Calculated properties

Task: estimate the LDA result for YScTe (P4/nmm).
Answer: volume 23.3 Å³ per atom

Task: estimate the LDA result for GaCoOsZr (F4̄3m).
Answer: density of states within about 0.2 eV of the Fermi level 0.259 states/eV per atom and mean Fermi velocity 2.612 10⁵ m/s

Task: estimate the HSE06+D3 result for PtZr₃S₆Se₂ (P3m1).
Answer: calculated smallest direct gap 1.742 eV

Q: What does SevenNet-l3i5 (machine-learned potential) give for Cd₂PbK₂Te₄ (C2/m) (ε = +2% along [100], all other strain components zero)?
A: The energy relative to the unstrained cell is 1.169 meV/atom and the uniaxial stress, positive in tension is 0.477 GPa.

Q: What does r2SCAN give for Pt₅Cr (Pm) (-1.2% [010] uniaxial strain)?
A: The density of states within about 0.4 eV of the Fermi level is 1.178 states/eV per atom and the largest spin moment on one atom is 3.107 μB.

Q: What does rVV10 give for TaHfS₂Te₂ (P3m1)?
A: The elastic constant C33 is 45.86 GPa, the elastic constant C44 is 11.96 GPa and the Poisson's ratio (Hill average) is 0.247.

Q: What does HSE06+D3 give for WS₂ (P6̄m2) ((0001) biaxial strain, ε = +1.5%)?
A: The lattice constant a is 3.190 Å, the lattice constant c is 19.31 Å, the density is 7.256 g/cm³, the mean distance to the nearest neighbour is 2.402 Å, the shortest distance from W to its first shell of neighbours is 2.401 Å and the longest distance from W to its first shell of neighbours is 2.402 Å.
Experiment gives unstrained WS2 (hexagonal, P63/mmc) a density of 7.5 g/cm³ (298 K).

Q: What does LDA give for fcc Kr (Fm-3m)?
A: The electron effective mass is 0.46 electron masses.
Measurements on Kr (Fm-3m) find an electron mass of 0.5 m_e (solid, from Wannier series of methyl iodide impurity, impurity absorption spectra).

Q: What does SevenNet-0 (machine-learned potential) give for Ti₃SiO (Cmcm)?
A: The volume is 13.0 Å³ per atom.

Q: What does rVV10 give for FeHf₂N (P6₃/mmc) (remark: doubtful: it includes the strain energy of another functional's geometry)?
A: The formation energy is -0.83 eV per atom.

Task: estimate the PBEsol result for RbSbF4 (C2).
Answer: lowest optical phonon at the zone centre (negative if imaginary) 60.81 cm⁻¹, mean electronic relative permittivity 2.448 and long-wavelength refractive index (mean over directions) 1.565

Q: What does GLLB-SC give for AuNa₃Te₂ (I4₁32) (+1.2% [111] uniaxial strain)?
A: The calculated band gap is 3.82 eV.